tungsten at the Σ7 (0001) twist grain boundary in hexagonal close-packed ruthenium (Γ = 1/1.33 atoms/nm²) was studied in r2SCAN (remark: not checked against measurements), where its segregation energy to the free surface, referenced to a substitutional solute in bulk Ru, most favourable site on either fracture surface (negative favours segregation) equals -0.41 eV.